Simulation summary

r²SCAN with semicore states gives a Ga atom (bonded to 4 O at 1.79 to 1.86 Å) in low-density a-InGaZnO4 (ρ = 5.24 g/cm³) (quenched sample no. 6, free of defects) (remark: such values missed their lab check; a learned potential made the glass) a quadrupole coupling C_Q of ⁷¹Ga of 14.8 MHz.